Simulation summary

Within HSE06-D3(BJ) on r2SCAN+rVV10 geometries, a bilayer of WSiGeN4 (N-Ge-N-W-N-Si-N from the bottom) on MoSi2N4 in AbBcBbA BaAcAaB stacking (stacking listed bottom to top, anions in uppercase, layers strained to a common in-plane lattice constant) (remark: not checked against measurements) is found to have a change in electrostatic potential from the bottom vacuum to the top vacuum of 631.8 mV.
the surface reaction AlH3Br* + ZrBr3* → ZrHBr3* + AlH2Br* on Al-terminated D0_23-ZrAl3(110) was studied in harmonic transition-state theory on rev-vdW-DF2 (remark: this method missed its lab check on barriers), where its log10 of the forward rate constant in s⁻¹ at 200 °C, per site at unit coverages equals 11.8, its log10 of the forward rate constant in s⁻¹ at 300 °C, per site at unit coverages equals 12.1, its log10 of the forward rate constant in s⁻¹ at 400 °C, per site at unit coverages equals 12.3 and its log10 of the backward rate constant in site⁻¹ s⁻¹ at 300 °C and unit coverages equals 5.6.